Computed values

A Ga atom (bonded to 4 O; 3.94 Å from the defect) at interstitial H (charge -1; as H on metal; nearest metals Ga at 1.5 Å, Ga at 2.5 Å, Zn at 2.8 Å, Ga at 3.3 Å and Ga at 3.4 Å) in InGaZnO$_4$ (amorphous, low density, 5.53 g/cm³) was studied in DFT (r2SCAN) (remark: such values missed their lab check; a learned potential made the glass; usually not the lowest form at this charge; includes a lasting rearrangement of the glass), where its quadrupole interaction constant C_Q of the ⁷¹Ga nucleus equals -19.9 MHz and its η$_Q$ equals 0.01.
A Ga atom (bonded to 5 O at 1.80 to 2.22 Å) in amorphous Ga2O3 (defect-free, quenched sample 4) was studied in LAK on r2SCAN geometries (remark: such values missed their lab check; a learned potential made the glass), where its quadrupole interaction constant C_Q of the ⁷¹Ga nucleus equals -29.5 MHz.
Within DFT (r2SCAN), a Ga atom (with a share of the trapped electrons; neighbours O at 1.95, 2.03 and 2.03 Å; nearest metal Zn at 2.50 Å; 2.89 Å from the defect) at interstitial H (charge -1; as a hydroxyl; nearest metals Zn at 2.5 Å, In at 2.7 Å, In at 2.8 Å, Ga at 2.9 Å and Zn at 2.9 Å) in amorphous InGaZnO_x (In/Ga/Zn molar ratio 2/2/1) (remark: such values missed their lab check; a learned potential made the glass; it may ionize in a larger cell; metals trap two of the electrons, and in HSE06 such forms are almost never as stable as charge +1; includes a lasting rearrangement of the glass) is found to have a quadrupole interaction constant C_Q of the ⁷¹Ga nucleus of -22.3 MHz and a η$_Q$ of 0.81.
Within HSE06 on r2SCAN geometries, a Ga atom (bonded to 4 O; 3.94 Å from the defect) at an O vacancy (charge 0; the missing O was bonded to 1 In and 2 Ga; nearest metals Ga at 1.5 Å, Ga at 1.6 Å, In at 2.3 Å, In at 3.5 Å and Ga at 3.6 Å) in amorphous In-Ga-O with In:Ga = 1:1 (remark: such values missed their lab check; a learned potential made the glass; includes a lasting rearrangement of the glass; the sign means little, as η is near 1) is found to have a quadrupole interaction constant C_Q of the ⁷¹Ga nucleus of 7.0 MHz.
A Ga atom (bonded to 4 O at 1.82 to 1.92 Å) in amorphous InGaZnO_x (In/Ga/Zn molar ratio 1/3/2) (quenched, defect-free, sample ID 2) was studied in DFT (r2SCAN) (remark: such values missed their lab check; a learned potential made the glass), where its quadrupole interaction constant C_Q of the ⁷¹Ga nucleus equals -10.5 MHz and its η$_Q$ equals 0.62.
Within HSE06 on r2SCAN geometries, a Ga atom (bonded to 5 O; 3.95 Å from the defect) at an O vacancy holding one H (charge +1; as H on metal; the missing O was bonded to 3 Ga; nearest metals Ga at 1.9 Å, Ga at 2.3 Å, Ga at 2.3 Å, Zn at 2.5 Å and Ga at 3.4 Å) in amorphous InGaZnO_x (In/Ga/Zn molar ratio 1/2/1) (remark: such values missed their lab check; a learned potential made the glass) is found to have a quadrupole interaction constant C_Q of the ⁷¹Ga nucleus of 20.8 MHz.